Simulation summary

SiC (P6<sub>3</sub>mc, no. 186), Ta_Si at the Si core of the vacancy-type Frank partial dislocation, 4H polytype, Burgers vector 1/4[0001], line along ⟨11-20⟩, fault plane (0001), lowest core structure found, one defect per 12.3 Å of line | r2SCAN meta-GGA | d<sub>NN</sub>(Ta), bulk, q = +1 2.02 Å | Lowdin charge of Ta, bulk defect in charge state +1 1.27 e
Ta_i in amorphous Si<sub>3</sub>N<sub>4</sub>, charge 0, mean over cells' lowest sites | r2SCAN meta-GGA (remark: this method missed its lab check; a learned potential made the glass; the guest binds to a flaw of the glass in some cells; charge or spin leaves the guest in some cells) | nearest-neighbour distance from Ta 2.06 Å